Calculated properties

Compound; System; Theory; Remark; Result
gaseous SiFBr2I; name: dibromofluoroiodosilane; binary-encounter-Bethe (BEB) theory on Hartree-Fock orbitals with an ωB97M-V threshold; not checked against measurements; "total electron-impact ionization cross section Q_ion(100 eV) 14.4 Å²; total electron-impact ionization cross section Q_ion(200 eV) 11.0 Å²; total electron-impact ionization cross section Q_ion(500 eV) 6.30 Å²; total electron-impact ionization cross section Q_ion(1000 eV) 3.78 Å²"
bare Mo(110) versus amorphous SiO2 with 4.1 OH per nm²; "initial uptake of tricarbonyl(trimethylenemethane)ruthenium after the inhibitor acetylacetone (enol) (100 Pa; a full layer wherever it stays), precursor at 10 Pa"; transition-state theory on rev-vdW-DF2//r2SCAN+rVV10 (no better than guessing on published processes); "this method missed its lab check on sticking probabilities; first steps on ideal surfaces, not a film's selectivity; one patch of a glass that a learned potential made; the limits are for a further step that takes 1 s or no time; the reference surface relaxed to a lower form; the slab has a lower form; this approach missed its lab check on selectivity; uptake on Mo(110) may be too high"; "minimum log10 ratio of the uptake rate on Mo(110) to that on SiO2 at 250 °C -22.4; minimum log10 ratio of the uptake rate on Mo(110) to that on SiO2 at 350 °C -18.9; maximum log10 ratio of uptake rates, Mo(110) over SiO2, at 250 °C (upper bound) -20.0; maximum log10 ratio of uptake rates, Mo(110) over SiO2, at 350 °C (upper bound) -14.9"